| crystal | symmetry | system | theory | remark | result |
|---|---|---|---|---|---|
| HfSn2S2Se4 | Cm | [010] axis strained uniaxially by +2.4% | HSE06+D3 | - | lattice constant a 14.28 Å; lattice constant b 3.824 Å; lattice constant c 8.893 Å; density 5.674 g/cm³; mean distance to the nearest neighbour 2.626 Å; shortest distance from Sn to its first shell of neighbours 2.588 Å |
| Nb4Ta3Mo2 | P-3m1 | - | HSE06 | - | lowest optical phonon at the zone centre (negative if imaginary) 74.54 cm⁻¹ |
| Ta4Mn | I4/m | - | MACE-MPA-0 (machine-learned potential) | without LO-TO splitting | highest zone-center phonon frequency 196 cm⁻¹ |
| ordered Cd0.25Mg0.75S0.625Te0.375 | P3m1 | under biaxial strain of +1% in the (0001) plane, other dimensions fixed | HSE06 | - | computed smallest direct gap 1.404 eV; hole mass (harmonic mean over directions) 0.385 m_e; energy relative to the unstrained cell 1.681 meV/atom; mean in-plane stress, positive in tension 1.066 GPa |